{"formula": "MgS(100) on Na2Te(111)", "xc": "r2SCAN+rVV10 with HSE06 band edges", "ΔEv (MgS relative to Na2Te) [eV]": -0.882, "ΔEc (MgS relative to Na2Te) [eV]": 0.232}
{"formula": "Ta2Ga", "sg": "I4/mmm", "xc": "DFT-r2SCAN", "V/N [Å^3/atom]": 17.0}
{"formula": "rock-salt scandium monoarsenide", "sg": "Fm-3m, no. 225", "case": "partner: SrTiO3(001)", "xc": "DFT-r2SCAN", "r2SCAN-calculated adhesion work W_adh at the interface with SrTiO3(001) [J m⁻²]": 1.21, "wetting ratio on SrTiO3(001) (r2SCAN)": 0.81}
{"formula": "Al(100)/MgAl2O4(100), coincidence cell 2", "xc": "r2SCAN+rVV10", "smallest cross-interface atomic separation [Å]": 1.76}
{"formula": "BaS(100)/BaTe(100)", "xc": "r2SCAN+rVV10", "work of interfacial separation [J m⁻²]": 0.347, "smallest cross-interface atomic separation [Å]": 3.38, "dipole-induced potential shift at the interface [eV]": -0.616}
{"formula": "ZnS(110) covered by YSi", "xc": "DFT-r2SCAN", "γ_int [J m⁻²]": -1.61}
{"formula": "Pnma NaMgF3(010) on P42/nmc HfO2(100)", "xc": "r2SCAN+rVV10 with HSE06 band edges", "ΔEv (NaMgF3 relative to HfO2) [eV]": -2.65, "ΔEc (NaMgF3 relative to HfO2) [eV]": 0.655}
{"formula": "HfPaN2", "sg": "P4/mmm, no. 123", "xc": "DFT-r2SCAN", "net spin moment [μ_B/atom]": 0.00}
{"formula": "Tm(10-11)/BaGeF6(11-20)", "xc": "r2SCAN+rVV10", "smallest cross-interface atomic separation [Å]": 2.06, "dipole-induced potential shift at the interface [eV]": 0.404}
{"formula": "interface between Al0.5Y0.5O1.09N0.27 and 4H-SiC", "xc": "r2SCAN with hybrid band edges", "remark": "a learned potential made the glass; this method failed a lab check: barrier for electrons", "conduction band offset (Al0.5Y0.5O1.09N0.27 relative to 4H-SiC) [eV]": 0.501}
{"formula": "interface of InAs with AlSb on a (001) In0.75Al0.25As substrate", "xc": "HSE06 + spin-orbit coupling", "ΔEc (AlSb relative to InAs) [eV]": 1.21, "ΔEv (InAs relative to AlSb) [eV]": -0.276, "calculated Eg(InAs) [eV]": 0.316, "calculated Eg(AlSb) [eV]": 1.24, "observed": "the interface of AlSb with InAs: conduction band offset = 1.35 eV (AlSb's edge is the higher, InAs Gamma minimum to AlSb X minima), valence band offset = 0.13 eV (AlSb's edge is the higher, (001) face)"}
{"formula": "Nb(110)/ζ-Fe2N-type V2C(110) interface", "xc": "r2SCAN+rVV10", "work of separation (WoS) [J m⁻²]": 4.62, "adhesion work (no more than twice the surface energy of the metal) [J m⁻²]": 4.62, "contact angle [deg]": 30.2, "equilibrium interface separation deq [Å]": 1.59}
{"formula": "TiN(100) contact on Bi4Ge3O12(110)", "xc": "r2SCAN+rVV10 with HSE06 band edges", "remark": "this method failed a lab check: a barrier's change between two metals on one substrate", "n-SBH [eV]": 1.77, "p-SBH [eV]": 2.81}
{"formula": "TaTi3O", "sg": "Pm-3m, no. 221", "case": "(100) facet", "xc": "DFT-r2SCAN", "specific surface energy [J m⁻²]": 2.00}
{"formula": "P-6m2 NbN(10-10) on P63mc BeO(11-20)", "xc": "r2SCAN+rVV10", "smallest cross-interface atomic separation [Å]": 2.80, "dipole-induced potential shift at the interface [eV]": -0.106}
{"formula": "interface of Al0.1875Ga0.8125N with AlN on a (10−10) Al0.5625Ga0.4375N substrate", "xc": "HSE06 + spin-orbit coupling", "remark": "this method failed a lab check: barrier for holes", "ΔEv (Al0.1875Ga0.8125N relative to AlN) [eV]": 0.742}
{"formula": "ZnCd2HgS4", "sg": "Pmn21, no. 31", "xc": "DFT-r2SCAN", "K0 [GPa]": 64}
{"formula": "Al7ScO12", "sg": "R-3, no. 148", "xc": "DFT-HSE06", "calculated electronic band gap [eV]": 6.42}
{"formula": "Sc2Sr3O6", "sg": "I4/mmm, no. 139", "xc": "evGW0", "calculated electronic band gap [eV]": 4.95}
{"formula": "2D heterostructure PtTe2/PdS2", "xc": "r2SCAN+rVV10 with HSE06 band edges", "remark": "this method failed a lab check: barrier for holes", "ΔEv (PdS2 relative to PtTe2) [eV]": -1.63}
{"formula": "TbHg(100) contact on ZnO(10-10), coincidence cell 2", "xc": "r2SCAN+rVV10 with HSE06 band edges", "remark": "this method failed a lab check: a barrier's change between two metals on one substrate; 4f levels left out", "n-SBH [eV]": -0.257, "p-SBH [eV]": 2.78}
{"formula": "TiSe2–single-layer GeSe interface", "xc": "r2SCAN+rVV10", "Wad (unrelaxed) [J m⁻²]": 0.334, "interfacial separation d_int [Å]": 3.28, "contact work function [eV]": 5.51, "sheet-induced vacuum level shift [eV]": -0.431}
{"formula": "SnNb6C2P3", "sg": "P-6m2, no. 187", "xc": "DFT-r2SCAN", "K0 [GPa]": 192}
{"formula": "Be(0001)/AlN(10-10)", "xc": "r2SCAN+rVV10", "smallest cross-interface atomic separation [Å]": 1.69, "dipole-induced potential shift at the interface [eV]": 1.14}